Computed values

crystal, symmetry, case, theory, result
LaTeO4F, C2/m, -, PBEsol, cell volume per atom 18.4 Å^3/atom
monoclinic SnNiCu2O4, P2/m, "neutral O(i) center, 32-atom cell", r2SCAN+rVV10, total magnetization of the cell 10 Bohr magnetons; largest atomic spin magnetic moment 1.663 Bohr magnetons